DFT results

Formula & System & Theory & Remark & Result \\
\hline
unpassivated Rh(111) surface & reaction OMe* → O* + CH3* (ligand's decomposition on a metal; following MeOH → OMe* + H), 0.99 nm² surface cell & r2SCAN+rVV10 & r2SCAN+rVV10's magnetism here may be an artefact & reaction barrier 1.47 eV; activation energy of the reverse reaction 1.48 eV \\
unpassivated Ge(100) p(2×2) surface with buckled dimers & reaction Hf(NMe2)3* → Hf(NMe2)2* + NMe2* (further dissociation; following Hf(NMe2)4 → Hf(NMe2)3* + NMe2*; the grafted Hf is bonded to three Ge of the surface), 1.28 nm² surface cell & rev-vdW-DF2//r2SCAN+rVV10 & not checked against measurements & E$_a$ from an intermediate 2.20 eV; activation energy of the reverse reaction 0.07 eV \\
amorphous Al$_2$O$_3$ film surface with an areal OH density of 7.2/nm² & reaction O-H* + MoCl5 → O-MoCl4* + HCl at a full inhibitor layer of hexanethiol (bound by HexSH + OH* → C6H13S* + H2O; 4.5 per nm²), 1.11 nm² supercell & HSE06-D3(BJ)//r2SCAN+rVV10 & not checked against measurements; from a constrained structure, not a true saddle; its electronic state is in doubt; one patch of a glass that a learned potential made; the slab has a lower form & activation energy from the adsorbed state 2.14 eV \\
otherwise clean Si(001)-2×1 & reaction SiH2Cl* → SiH2* + Cl* (decomposition of an adsorbed fragment; the group's Cl moves to a surface Si atom that is two bonds from its site, and its Si atom bonds to a surface Si atom that is bonded to its site) at neighbouring atoms of two dimers in one row (Si-SiH2Cl and Si-Cl), 2.36 nm² cell & HSE06-D3(BJ)//r2SCAN+rVV10 & r2SCAN+rVV10 missed its lab check on barriers; a spin crossing wasn't calculated; its electronic state is in doubt & reaction barrier 0.57 eV; activation energy of the reverse reaction 1.28 eV \\